First-principles data

| Compound | Symmetry | System | Theory | Remark | Surface energy [J/m²] |
|---|---|---|---|---|---|
| CsSr3Mg7Al9N16 | P1, #1 | (100) face | r2SCAN | may be polar | 1.24 |
| Sr10O4(AsO3)3(AsO4) | P1, #1 | (010) face | r2SCAN | may be polar | 0.75 |